DFT results

bare (001) surface of monoclinic HfO2, surface Hf atom (bonded to 6 O; 0.8 Å below the adsorbate-free surface's top heavy atom) beside intact adsorbed pyridine, adsorbate coverage of 0.95 per nm²; PBEsol ΔSCF on r2SCAN+rVV10 geometries (remark: its lab check passed, but had no case like this; the surface is metastable, as it has a lower form; its calibration, in a metal, may not carry over; a bond of the surface opens; less sure for a transition metal in a compound); BE(Hf 4f7/2) relative to E_vac of the surface prior to adsorption (single-line experimental calibration) 21.59 eV